Relaxed structures from a DFT study of these cases:
- a 2-atom Mg cluster on bare AlN(10-10)
- a single Mg adatom on bare AlN(10-10)
- a 3-atom Mg cluster on bare AlN(10-10)
- a 4-atom Mg cluster on bare AlN(10-10)

They can include metastable forms and reference structures, such as a clean host or a free molecule. Learned potentials proposed many of the starting structures, and made any amorphous part.

A slab (Al48MgN48), relaxed in r2SCAN+rVV10 with the first 48 atoms held:
97
Lattice="10.556 0 0 -4.6852 8.7729 0 0 0 27.4" pbc="T T F"
N 8.3 0.931 2
N 0.482 2.393 2
N 3.22 3.856 2
N 5.958 5.318 2
N -1.861 6.78 2
N 0.877 8.242 2
Al 1.306 0.851 2.201
Al 4.044 2.313 2.201
Al 6.782 3.775 2.201
Al -1.037 5.237 2.201
Al 1.701 6.699 2.201
Al 4.439 8.161 2.201
Al 6.656 0.716 2.763
N 3.024 0.928 2.84
Al -1.162 2.178 2.763
N 5.762 2.39 2.84
Al 1.576 3.64 2.763
N -2.057 3.853 2.84
Al 4.313 5.102 2.763
N 0.681 5.315 2.84
Al -3.505 6.564 2.763
N 3.419 6.777 2.84
Al -0.767 8.026 2.763
N -4.399 8.239 2.84
N 6.92 0.221 4.64
N -0.898 1.683 4.64
N 1.84 3.146 4.64
N 4.577 4.608 4.64
N -3.241 6.07 4.64
N -0.503 7.532 4.64
Al -0.01 0.019 4.68
Al 2.728 1.482 4.68
Al 5.466 2.944 4.68
Al -2.352 4.406 4.68
Al 0.386 5.868 4.68
Al 3.124 7.33 4.68
Al 5.277 0.003 5.512
N 1.644 0.218 5.535
Al 8.015 1.465 5.512
N 4.381 1.681 5.535
Al 0.197 2.927 5.512
N 7.119 3.143 5.535
Al 2.935 4.389 5.512
N -0.699 4.605 5.535
Al 5.672 5.852 5.512
N 2.039 6.067 5.535
Al -2.146 7.314 5.512
N 4.776 7.529 5.535
Al 1.366 0.728 7.347
N 8.278 0.946 7.328
Al 4.108 2.193 7.345
N 0.464 2.407 7.322
Al 6.85 3.658 7.347
N 3.21 3.873 7.32
Al -0.974 5.127 7.346
N 5.956 5.34 7.322
Al 1.759 6.591 7.336
N -1.861 6.806 7.328
Al 4.495 8.048 7.346
N 0.867 8.26 7.316
Al 6.616 0.746 8.204
N 3.005 0.956 8.209
Al 9.365 2.205 8.182
N 5.749 2.421 8.209
Al 1.556 3.663 8.165
N -2.062 3.881 8.224
Al 4.305 5.131 8.165
N 0.682 5.339 8.224
Al -3.512 6.603 8.182
N 3.398 6.789 8.224
Al -0.77 8.076 8.204
N 6.136 8.259 8.224
N 6.906 0.191 10.02
N 9.658 1.654 10.027
N 1.838 3.117 9.999
N 4.602 4.594 9.999
N -3.216 6.053 10.027
N -0.47 7.527 10.02
Al 2.754 1.439 10.082
Al 5.487 2.898 10.081
Al -2.331 4.372 10.104
Al 0.386 5.84 10.062
Al 3.146 7.315 10.062
Al 5.877 8.756 10.104
Al 2.906 4.442 10.636
Al 7.932 1.564 10.671
Al 0.128 3.034 10.651
Al 5.621 5.968 10.651
Al -2.182 7.437 10.671
N 4.369 1.704 10.847
Al 5.215 0.121 10.937
N 1.653 0.199 10.853
N 7.13 3.124 10.853
N -0.674 4.592 10.873
N 2.07 6.008 10.932
N 4.773 7.501 10.873
Mg 1.551 6.981 12.676

A slab (Al48MgN48), relaxed in PBEsol with the first 48 atoms held:
97
Lattice="10.556 0 0 -4.6852 8.7729 0 0 0 27.4" pbc="T T F"
N 8.3 0.931 2
N 0.482 2.393 2
N 3.22 3.856 2
N 5.958 5.318 2
N -1.861 6.78 2
N 0.877 8.242 2
Al 1.306 0.851 2.201
Al 4.044 2.313 2.201
Al 6.782 3.775 2.201
Al -1.037 5.237 2.201
Al 1.701 6.699 2.201
Al 4.439 8.161 2.201
Al 6.656 0.716 2.763
N 3.024 0.928 2.84
Al -1.162 2.178 2.763
N 5.762 2.39 2.84
Al 1.576 3.64 2.763
N -2.057 3.853 2.84
Al 4.313 5.102 2.763
N 0.681 5.315 2.84
Al -3.505 6.564 2.763
N 3.419 6.777 2.84
Al -0.767 8.026 2.763
N -4.399 8.239 2.84
N 6.92 0.221 4.64
N -0.898 1.683 4.64
N 1.84 3.146 4.64
N 4.577 4.608 4.64
N -3.241 6.07 4.64
N -0.503 7.532 4.64
Al -0.01 0.019 4.68
Al 2.728 1.482 4.68
Al 5.466 2.944 4.68
Al -2.352 4.406 4.68
Al 0.386 5.868 4.68
Al 3.124 7.33 4.68
Al 5.277 0.003 5.512
N 1.644 0.218 5.535
Al 8.015 1.465 5.512
N 4.381 1.681 5.535
Al 0.197 2.927 5.512
N 7.119 3.143 5.535
Al 2.935 4.389 5.512
N -0.699 4.605 5.535
Al 5.672 5.852 5.512
N 2.039 6.067 5.535
Al -2.146 7.314 5.512
N 4.776 7.529 5.535
N 8.277 0.947 7.332
N 0.462 2.407 7.327
N 3.21 3.874 7.325
N 5.957 5.342 7.327
Al 1.759 6.59 7.342
N -1.861 6.807 7.332
N 0.867 8.261 7.32
Al 1.365 0.727 7.353
Al 4.108 2.193 7.35
Al 6.851 3.657 7.353
Al -0.973 5.126 7.353
Al 4.495 8.046 7.353
Al 6.617 0.744 8.215
N 3.005 0.957 8.222
Al 9.365 2.203 8.195
N 5.748 2.422 8.222
Al 1.556 3.662 8.176
N -2.062 3.883 8.239
Al 4.306 5.13 8.176
N 0.682 5.34 8.24
Al -3.51 6.602 8.195
N 3.397 6.791 8.24
Al -0.769 8.074 8.215
N 6.135 8.26 8.239
N 6.9 0.19 10.033
N 9.657 1.652 10.042
N 1.837 3.113 10.011
N 4.606 4.592 10.011
N -3.214 6.053 10.042
N -0.465 7.531 10.033
Al 2.755 1.435 10.096
Al 5.49 2.895 10.095
Al -2.329 4.369 10.12
Al 0.387 5.84 10.08
Al 3.146 7.313 10.08
Al 5.879 8.753 10.12
Al 7.93 1.563 10.688
Al 0.126 3.037 10.667
Al 2.908 4.439 10.651
Al 5.621 5.971 10.667
Al -2.179 7.439 10.688
N 1.651 0.204 10.888
N 4.364 1.713 10.881
N 7.127 3.129 10.888
N -0.677 4.599 10.909
N 4.769 7.508 10.909
Al 5.213 0.124 10.96
N 2.071 6.007 10.961
Mg 1.547 6.989 12.695

A slab (Al48MgN48), relaxed in rev-vdW-DF2 with the first 48 atoms held:
97
Lattice="10.556 0 0 -4.6852 8.7729 0 0 0 27.4" pbc="T T F"
N 8.3 0.931 2
N 0.482 2.393 2
N 3.22 3.856 2
N 5.958 5.318 2
N -1.861 6.78 2
N 0.877 8.242 2
Al 1.306 0.851 2.201
Al 4.044 2.313 2.201
Al 6.782 3.775 2.201
Al -1.037 5.237 2.201
Al 1.701 6.699 2.201
Al 4.439 8.161 2.201
Al 6.656 0.716 2.763
N 3.024 0.928 2.84
Al -1.162 2.178 2.763
N 5.762 2.39 2.84
Al 1.576 3.64 2.763
N -2.057 3.853 2.84
Al 4.313 5.102 2.763
N 0.681 5.315 2.84
Al -3.505 6.564 2.763
N 3.419 6.777 2.84
Al -0.767 8.026 2.763
N -4.399 8.239 2.84
N 6.92 0.221 4.64
N -0.898 1.683 4.64
N 1.84 3.146 4.64
N 4.577 4.608 4.64
N -3.241 6.07 4.64
N -0.503 7.532 4.64
Al -0.01 0.019 4.68
Al 2.728 1.482 4.68
Al 5.466 2.944 4.68
Al -2.352 4.406 4.68
Al 0.386 5.868 4.68
Al 3.124 7.33 4.68
Al 5.277 0.003 5.512
N 1.644 0.218 5.535
Al 8.015 1.465 5.512
N 4.381 1.681 5.535
Al 0.197 2.927 5.512
N 7.119 3.143 5.535
Al 2.935 4.389 5.512
N -0.699 4.605 5.535
Al 5.672 5.852 5.512
N 2.039 6.067 5.535
Al -2.146 7.314 5.512
N 4.776 7.529 5.535
N 8.277 0.948 7.338
N 0.464 2.408 7.332
N 3.21 3.874 7.33
N 5.955 5.341 7.332
Al 1.759 6.59 7.349
N -1.861 6.808 7.338
N 0.867 8.262 7.327
Al 1.367 0.727 7.359
Al 4.108 2.192 7.357
Al 6.85 3.656 7.359
Al -0.973 5.126 7.359
Al 4.496 8.047 7.359
Al 6.619 0.743 8.229
N 3.006 0.956 8.237
Al 9.367 2.204 8.206
N 5.748 2.421 8.236
Al 1.557 3.662 8.188
Al 4.305 5.13 8.188
Al -3.511 6.601 8.206
Al -0.769 8.072 8.229
N -2.063 3.883 8.251
N 0.681 5.341 8.251
N 3.397 6.792 8.251
N 6.135 8.261 8.251
N 1.838 3.114 10.028
N 4.605 4.592 10.028
N 6.902 0.188 10.055
Al 2.755 1.436 10.116
N 9.659 1.652 10.058
Al 5.489 2.896 10.116
Al -2.329 4.37 10.139
Al 0.392 5.838 10.099
N -3.215 6.051 10.058
Al 3.145 7.309 10.099
N -0.465 7.529 10.055
Al 5.878 8.753 10.139
Al 7.935 1.558 10.722
Al 0.131 3.03 10.704
Al 2.912 4.431 10.691
Al 5.623 5.964 10.704
Al -2.178 7.432 10.722
N 1.652 0.201 10.908
N 4.365 1.711 10.904
N 7.129 3.126 10.908
N -0.675 4.596 10.927
N 4.77 7.504 10.927
Al 5.215 0.119 10.992
N 2.072 6.004 10.987
Mg 1.547 6.988 12.741

A slab (Al48Mg2N48, net moment 2 μB), relaxed in r2SCAN+rVV10 with the first 48 atoms held:
98
Lattice="10.556 0 0 -4.6852 8.7729 0 0 0 27.4" pbc="T T F"
N 8.3 0.931 2
N 0.482 2.393 2
N 3.22 3.856 2
N 5.958 5.318 2
N -1.861 6.78 2
N 0.877 8.242 2
Al 1.306 0.851 2.201
Al 4.044 2.313 2.201
Al 6.782 3.775 2.201
Al -1.037 5.237 2.201
Al 1.701 6.699 2.201
Al 4.439 8.161 2.201
Al 6.656 0.716 2.763
N 3.024 0.928 2.84
Al -1.162 2.178 2.763
N 5.762 2.39 2.84
Al 1.576 3.64 2.763
N -2.057 3.853 2.84
Al 4.313 5.102 2.763
N 0.681 5.315 2.84
Al -3.505 6.564 2.763
N 3.419 6.777 2.84
Al -0.767 8.026 2.763
N -4.399 8.239 2.84
N 6.92 0.221 4.64
N -0.898 1.683 4.64
N 1.84 3.146 4.64
N 4.577 4.608 4.64
N -3.241 6.07 4.64
N -0.503 7.532 4.64
Al -0.01 0.019 4.68
Al 2.728 1.482 4.68
Al 5.466 2.944 4.68
Al -2.352 4.406 4.68
Al 0.386 5.868 4.68
Al 3.124 7.33 4.68
Al 5.277 0.003 5.512
N 1.644 0.218 5.535
Al 8.015 1.465 5.512
N 4.381 1.681 5.535
Al 0.197 2.927 5.512
N 7.119 3.143 5.535
Al 2.935 4.389 5.512
N -0.699 4.605 5.535
Al 5.672 5.852 5.512
N 2.039 6.067 5.535
Al -2.146 7.314 5.512
N 4.776 7.529 5.535
N 8.305 0.952 7.312
Al 4.078 2.197 7.319
N 0.468 2.419 7.346
Al 6.859 3.682 7.319
N 3.201 3.873 7.313
N 5.953 5.343 7.313
Al 1.746 6.576 7.328
N -1.874 6.806 7.346
Al 4.517 8.056 7.328
N 0.858 8.249 7.312
Al 1.368 0.735 7.375
Al -0.975 5.122 7.375
Al 6.645 0.737 8.132
N 5.76 2.393 8.114
Al 9.369 2.203 8.217
Al 1.569 3.682 8.22
Al 4.297 5.133 8.178
Al 7.02 6.593 8.22
N 3.408 6.798 8.154
Al -0.774 8.061 8.217
N 3.025 0.962 8.259
N 8.471 3.871 8.259
N 0.674 5.355 8.26
N 6.127 8.267 8.26
N 6.922 0.218 9.933
Al 5.487 2.904 9.857
N 4.6 4.566 9.94
Al 3.131 7.316 9.922
N 1.848 3.141 10.042
N 7.314 6.06 10.042
Al 2.747 1.473 10.141
N 9.625 1.66 10.083
Al 8.201 4.386 10.141
Al 0.434 5.85 10.149
N -0.465 7.546 10.084
Al 5.849 8.742 10.149
Al 0.136 3.04 10.693
Al -2.206 7.427 10.693
Al 5.28 0.132 10.785
Al 7.906 1.534 10.784
N 1.647 0.205 10.886
N 4.454 1.75 10.911
N 7.021 3.121 10.91
Al 2.948 4.418 10.896
N -0.69 4.594 10.886
Al 5.641 5.856 10.897
N 2.128 6.097 10.903
N 4.701 7.471 10.904
Mg 5.236 3.376 12.336
Mg 3.468 6.684 12.456

A slab (Al48Mg2N48, net moment 2 μB), relaxed in PBEsol with the first 48 atoms held:
98
Lattice="10.556 0 0 -4.6852 8.7729 0 0 0 27.4" pbc="T T F"
N 8.3 0.931 2
N 0.482 2.393 2
N 3.22 3.856 2
N 5.958 5.318 2
N -1.861 6.78 2
N 0.877 8.242 2
Al 1.306 0.851 2.201
Al 4.044 2.313 2.201
Al 6.782 3.775 2.201
Al -1.037 5.237 2.201
Al 1.701 6.699 2.201
Al 4.439 8.161 2.201
Al 6.656 0.716 2.763
N 3.024 0.928 2.84
Al -1.162 2.178 2.763
N 5.762 2.39 2.84
Al 1.576 3.64 2.763
N -2.057 3.853 2.84
Al 4.313 5.102 2.763
N 0.681 5.315 2.84
Al -3.505 6.564 2.763
N 3.419 6.777 2.84
Al -0.767 8.026 2.763
N -4.399 8.239 2.84
N 6.92 0.221 4.64
N -0.898 1.683 4.64
N 1.84 3.146 4.64
N 4.577 4.608 4.64
N -3.241 6.07 4.64
N -0.503 7.532 4.64
Al -0.01 0.019 4.68
Al 2.728 1.482 4.68
Al 5.466 2.944 4.68
Al -2.352 4.406 4.68
Al 0.386 5.868 4.68
Al 3.124 7.33 4.68
Al 5.277 0.003 5.512
N 1.644 0.218 5.535
Al 8.015 1.465 5.512
N 4.381 1.681 5.535
Al 0.197 2.927 5.512
N 7.119 3.143 5.535
Al 2.935 4.389 5.512
N -0.699 4.605 5.535
Al 5.672 5.852 5.512
N 2.039 6.067 5.535
Al -2.146 7.314 5.512
N 4.776 7.529 5.535
N 8.306 0.953 7.316
Al 4.077 2.196 7.325
Al 6.86 3.682 7.325
N 3.199 3.874 7.317
N 5.953 5.345 7.317
Al 1.745 6.575 7.334
Al 4.518 8.056 7.334
N 0.856 8.25 7.316
Al 1.369 0.735 7.382
N 0.468 2.42 7.351
Al -0.975 5.12 7.382
N -1.875 6.807 7.351
Al 6.646 0.735 8.143
N 5.76 2.393 8.124
Al 9.37 2.202 8.231
Al 1.569 3.682 8.232
Al 4.298 5.131 8.186
Al 7.02 6.593 8.232
N 3.407 6.799 8.165
Al -0.773 8.06 8.231
N 3.024 0.964 8.275
N 8.47 3.872 8.275
N 0.673 5.357 8.276
N 6.126 8.269 8.276
N 6.922 0.217 9.948
Al 5.488 2.902 9.874
Al 3.133 7.312 9.938
N 4.599 4.568 9.95
N 9.625 1.66 10.099
N 1.851 3.143 10.057
N 7.311 6.059 10.057
N -0.466 7.546 10.099
Al 2.749 1.471 10.159
Al 8.201 4.383 10.159
Al 0.435 5.848 10.166
Al 5.85 8.741 10.166
Al 0.137 3.044 10.711
Al -2.209 7.429 10.711
Al 5.28 0.132 10.807
Al 7.906 1.534 10.806
N 1.644 0.212 10.921
N 4.451 1.757 10.947
N 7.017 3.127 10.947
Al 2.952 4.418 10.918
N -0.694 4.601 10.921
Al 5.639 5.853 10.918
N 2.124 6.102 10.937
N 4.699 7.478 10.937
Mg 5.233 3.381 12.365
Mg 3.467 6.686 12.484

A slab (Al48Mg2N48), relaxed in rev-vdW-DF2 with the first 48 atoms held:
98
Lattice="10.556 0 0 -4.6852 8.7729 0 0 0 27.4" pbc="T T F"
N 8.3 0.931 2
N 0.482 2.393 2
N 3.22 3.856 2
N 5.958 5.318 2
N -1.861 6.78 2
N 0.877 8.242 2
Al 1.306 0.851 2.201
Al 4.044 2.313 2.201
Al 6.782 3.775 2.201
Al -1.037 5.237 2.201
Al 1.701 6.699 2.201
Al 4.439 8.161 2.201
Al 6.656 0.716 2.763
N 3.024 0.928 2.84
Al -1.162 2.178 2.763
N 5.762 2.39 2.84
Al 1.576 3.64 2.763
N -2.057 3.853 2.84
Al 4.313 5.102 2.763
N 0.681 5.315 2.84
Al -3.505 6.564 2.763
N 3.419 6.777 2.84
Al -0.767 8.026 2.763
N -4.399 8.239 2.84
N 6.92 0.221 4.64
N -0.898 1.683 4.64
N 1.84 3.146 4.64
N 4.577 4.608 4.64
N -3.241 6.07 4.64
N -0.503 7.532 4.64
Al -0.01 0.019 4.68
Al 2.728 1.482 4.68
Al 5.466 2.944 4.68
Al -2.352 4.406 4.68
Al 0.386 5.868 4.68
Al 3.124 7.33 4.68
Al 5.277 0.003 5.512
N 1.644 0.218 5.535
Al 8.015 1.465 5.512
N 4.381 1.681 5.535
Al 0.197 2.927 5.512
N 7.119 3.143 5.535
Al 2.935 4.389 5.512
N -0.699 4.605 5.535
Al 5.672 5.852 5.512
N 2.039 6.067 5.535
Al -2.146 7.314 5.512
N 4.776 7.529 5.535
N 8.308 0.959 7.316
Al 4.079 2.189 7.332
Al 6.865 3.677 7.331
N 3.192 3.864 7.316
N 5.966 5.345 7.316
Al 1.735 6.576 7.331
Al 4.522 8.065 7.331
N 0.849 8.251 7.316
Al 1.369 0.732 7.396
N 0.467 2.422 7.376
Al -0.974 5.119 7.396
N -1.876 6.808 7.376
N 5.757 2.399 8.135
Al 4.301 5.124 8.148
N 3.414 6.785 8.134
Al 6.644 0.737 8.15
N 3.021 0.968 8.295
Al 9.362 2.199 8.265
Al 1.576 3.679 8.264
N 8.467 3.877 8.295
N 0.678 5.355 8.295
Al 7.019 6.585 8.264
Al -0.767 8.064 8.265
N 6.125 8.264 8.295
N 6.936 0.191 9.915
Al 5.486 2.907 9.891
N 4.592 4.58 9.913
Al 3.145 7.289 9.891
N 9.619 1.659 10.136
N 1.883 3.164 10.138
N 7.275 6.044 10.138
N -0.461 7.551 10.136
Al 2.771 1.467 10.192
Al 8.192 4.363 10.192
Al 0.427 5.854 10.193
Al 5.85 8.75 10.193
Al 0.141 3.034 10.758
Al -2.203 7.42 10.758
Al 5.346 0.102 10.914
N 1.649 0.209 10.944
Al 7.894 1.464 10.913
Al 3.004 4.489 10.918
N -0.694 4.595 10.944
Al 5.551 5.849 10.918
N 4.473 1.735 10.955
N 7.023 3.097 10.956
N 2.129 6.123 10.959
N 4.679 7.486 10.959
Mg 5.423 3.024 12.459
Mg 3.066 7.438 12.455

A slab (Al48Mg3N48), relaxed in r2SCAN+rVV10 with the first 48 atoms held:
99
Lattice="10.556 0 0 -4.6852 8.7729 0 0 0 27.4" pbc="T T F"
N 8.3 0.931 2
N 0.482 2.393 2
N 3.22 3.856 2
N 5.958 5.318 2
N -1.861 6.78 2
N 0.877 8.242 2
Al 1.306 0.851 2.201
Al 4.044 2.313 2.201
Al 6.782 3.775 2.201
Al -1.037 5.237 2.201
Al 1.701 6.699 2.201
Al 4.439 8.161 2.201
Al 6.656 0.716 2.763
N 3.024 0.928 2.84
Al -1.162 2.178 2.763
N 5.762 2.39 2.84
Al 1.576 3.64 2.763
N -2.057 3.853 2.84
Al 4.313 5.102 2.763
N 0.681 5.315 2.84
Al -3.505 6.564 2.763
N 3.419 6.777 2.84
Al -0.767 8.026 2.763
N -4.399 8.239 2.84
N 6.92 0.221 4.64
N -0.898 1.683 4.64
N 1.84 3.146 4.64
N 4.577 4.608 4.64
N -3.241 6.07 4.64
N -0.503 7.532 4.64
Al -0.01 0.019 4.68
Al 2.728 1.482 4.68
Al 5.466 2.944 4.68
Al -2.352 4.406 4.68
Al 0.386 5.868 4.68
Al 3.124 7.33 4.68
Al 5.277 0.003 5.512
N 1.644 0.218 5.535
Al 8.015 1.465 5.512
N 4.381 1.681 5.535
Al 0.197 2.927 5.512
N 7.119 3.143 5.535
Al 2.935 4.389 5.512
N -0.699 4.605 5.535
Al 5.672 5.852 5.512
N 2.039 6.067 5.535
Al -2.146 7.314 5.512
N 4.776 7.529 5.535
Al 1.363 0.737 7.334
N 8.288 0.955 7.335
Al 4.101 2.201 7.343
N 0.467 2.407 7.318
Al 6.845 3.654 7.348
N 3.202 3.876 7.327
Al -0.976 5.127 7.342
N 5.948 5.335 7.319
Al 1.764 6.588 7.333
N -1.868 6.806 7.327
Al 4.496 8.055 7.341
N 0.874 8.262 7.317
Al 6.623 0.752 8.206
N 3 0.946 8.212
Al -1.174 2.225 8.205
N 5.738 2.418 8.217
Al 1.542 3.663 8.193
N -2.067 3.887 8.217
Al 4.306 5.125 8.187
N 0.679 5.344 8.21
Al 7.035 6.583 8.185
N 3.409 6.796 8.224
Al -0.766 8.067 8.191
N -4.41 8.258 8.226
N 6.919 0.196 10.029
Al 2.764 1.458 10.043
N -0.875 1.671 10.032
N 1.822 3.113 10.009
N 4.589 4.598 10.016
Al 0.387 5.828 10.04
N 7.315 6.054 10.014
Al 3.137 7.307 10.039
N -0.465 7.53 10.004
Al 5.873 8.766 10.042
Al 5.476 2.902 10.092
Al -2.324 4.375 10.09
Al 7.952 1.583 10.673
Al 2.898 4.425 10.682
Al -2.154 7.366 10.669
N 7.125 3.132 10.835
Al 5.655 5.884 10.819
Al 5.228 0.104 10.917
N 1.673 0.167 10.909
N 4.359 1.684 10.863
Al 0.139 3.031 10.909
N -0.691 4.629 10.862
N 2.064 6.016 10.899
N 4.781 7.517 10.891
Mg 1.215 1.043 12.718
Mg 1.604 6.878 12.717
Mg 4.75 7.566 12.958

A slab (Al48Mg3N48), relaxed in r2SCAN+rVV10 with the first 48 atoms held:
99
Lattice="10.556 0 0 -4.6852 8.7729 0 0 0 27.4" pbc="T T F"
N 8.3 0.931 2
N 0.482 2.393 2
N 3.22 3.856 2
N 5.958 5.318 2
N -1.861 6.78 2
N 0.877 8.242 2
Al 1.306 0.851 2.201
Al 4.044 2.313 2.201
Al 6.782 3.775 2.201
Al -1.037 5.237 2.201
Al 1.701 6.699 2.201
Al 4.439 8.161 2.201
Al 6.656 0.716 2.763
N 3.024 0.928 2.84
Al -1.162 2.178 2.763
N 5.762 2.39 2.84
Al 1.576 3.64 2.763
N -2.057 3.853 2.84
Al 4.313 5.102 2.763
N 0.681 5.315 2.84
Al -3.505 6.564 2.763
N 3.419 6.777 2.84
Al -0.767 8.026 2.763
N -4.399 8.239 2.84
N 6.92 0.221 4.64
N -0.898 1.683 4.64
N 1.84 3.146 4.64
N 4.577 4.608 4.64
N -3.241 6.07 4.64
N -0.503 7.532 4.64
Al -0.01 0.019 4.68
Al 2.728 1.482 4.68
Al 5.466 2.944 4.68
Al -2.352 4.406 4.68
Al 0.386 5.868 4.68
Al 3.124 7.33 4.68
Al 5.277 0.003 5.512
N 1.644 0.218 5.535
Al 8.015 1.465 5.512
N 4.381 1.681 5.535
Al 0.197 2.927 5.512
N 7.119 3.143 5.535
Al 2.935 4.389 5.512
N -0.699 4.605 5.535
Al 5.672 5.852 5.512
N 2.039 6.067 5.535
Al -2.146 7.314 5.512
N 4.776 7.529 5.535
Al 1.375 0.747 7.329
N 8.284 0.946 7.316
N 0.475 2.416 7.324
Al 6.829 3.658 7.33
N 3.21 3.88 7.345
Al -0.964 5.131 7.332
N 5.936 5.329 7.306
N -1.862 6.804 7.312
Al 4.484 8.046 7.328
N 0.87 8.267 7.344
Al 4.098 2.193 7.361
Al 1.771 6.586 7.367
Al 7.025 6.59 8.145
Al 6.657 0.75 8.221
Al 9.366 2.207 8.17
N 5.749 2.412 8.225
Al 1.556 3.669 8.203
N -2.065 3.868 8.162
Al 4.31 5.149 8.219
N 0.667 5.338 8.242
Al -0.788 8.054 8.199
N -4.412 8.263 8.162
N 2.993 0.945 8.258
N 3.419 6.817 8.253
N 7.321 6.04 9.905
Al 5.858 8.764 9.942
N 9.653 1.664 9.979
Al -2.33 4.391 9.957
N 4.598 4.61 10.048
N 6.96 0.219 10.065
Al 2.725 1.422 10.148
Al 5.459 2.92 10.067
N 1.835 3.108 10.068
Al 0.407 5.837 10.122
Al 3.18 7.309 10.143
N -0.504 7.512 10.056
Al 5.235 0.115 10.683
Al 0.104 3.021 10.701
Al 2.884 4.501 10.686
Al -2.223 7.33 10.704
N 7.128 3.176 10.816
N 1.584 0.131 10.924
Al 7.997 1.559 10.898
N 4.39 1.658 10.875
N -0.735 4.583 10.859
Al 5.718 5.89 10.911
N 2.06 6.053 10.879
N 4.867 7.54 10.908
Mg 6.083 8.259 12.56
Mg 7.221 3.989 12.698
Mg 9.094 1.602 13.733

A slab (Al48Mg3N48), relaxed in r2SCAN+rVV10 with the first 48 atoms held:
99
Lattice="10.556 0 0 -4.6852 8.7729 0 0 0 27.4" pbc="T T F"
N 8.3 0.931 2
N 0.482 2.393 2
N 3.22 3.856 2
N 5.958 5.318 2
N -1.861 6.78 2
N 0.877 8.242 2
Al 1.306 0.851 2.201
Al 4.044 2.313 2.201
Al 6.782 3.775 2.201
Al -1.037 5.237 2.201
Al 1.701 6.699 2.201
Al 4.439 8.161 2.201
Al 6.656 0.716 2.763
N 3.024 0.928 2.84
Al -1.162 2.178 2.763
N 5.762 2.39 2.84
Al 1.576 3.64 2.763
N -2.057 3.853 2.84
Al 4.313 5.102 2.763
N 0.681 5.315 2.84
Al -3.505 6.564 2.763
N 3.419 6.777 2.84
Al -0.767 8.026 2.763
N -4.399 8.239 2.84
N 6.92 0.221 4.64
N -0.898 1.683 4.64
N 1.84 3.146 4.64
N 4.577 4.608 4.64
N -3.241 6.07 4.64
N -0.503 7.532 4.64
Al -0.01 0.019 4.68
Al 2.728 1.482 4.68
Al 5.466 2.944 4.68
Al -2.352 4.406 4.68
Al 0.386 5.868 4.68
Al 3.124 7.33 4.68
Al 5.277 0.003 5.512
N 1.644 0.218 5.535
Al 8.015 1.465 5.512
N 4.381 1.681 5.535
Al 0.197 2.927 5.512
N 7.119 3.143 5.535
Al 2.935 4.389 5.512
N -0.699 4.605 5.535
Al 5.672 5.852 5.512
N 2.039 6.067 5.535
Al -2.146 7.314 5.512
N 4.776 7.529 5.535
N 8.304 0.959 7.303
Al 4.084 2.198 7.33
Al 6.855 3.678 7.33
N 3.203 3.869 7.322
N 5.955 5.339 7.322
Al 1.741 6.577 7.317
Al 4.518 8.061 7.317
N 0.852 8.254 7.303
Al 1.373 0.735 7.374
N 0.472 2.419 7.351
Al -0.978 5.119 7.374
N -1.878 6.803 7.352
Al 6.629 0.765 8.115
N 3.423 6.77 8.104
Al 9.367 2.207 8.216
N 5.741 2.429 8.164
Al 1.577 3.676 8.228
Al 4.307 5.115 8.184
Al 7.02 6.583 8.229
Al -0.776 8.065 8.217
N 3.022 0.965 8.264
N 8.47 3.875 8.263
N 0.677 5.346 8.251
N 6.133 8.259 8.25
N 6.943 0.179 9.837
Al 3.14 7.301 9.835
Al 5.47 2.937 9.957
N 4.574 4.611 10.01
N 9.65 1.66 10.063
N 1.879 3.153 10.083
Al 0.406 5.847 10.121
N 7.286 6.042 10.085
N -0.48 7.525 10.063
Al 5.868 8.763 10.12
Al 2.782 1.459 10.159
Al 8.192 4.349 10.159
Al 0.144 3.035 10.694
Al -2.206 7.418 10.694
Al 5.353 0.04 10.783
Al 7.942 1.425 10.78
N 1.654 0.2 10.884
N 4.496 1.66 10.905
N 7.072 3.036 10.905
Al 2.911 4.505 10.899
N -0.69 4.585 10.884
Al 5.587 5.936 10.898
N 2.091 6.163 10.869
N 4.667 7.539 10.872
Mg 3.127 7.316 12.41
Mg 5.846 2.219 12.516
Mg 4.507 4.739 13.471
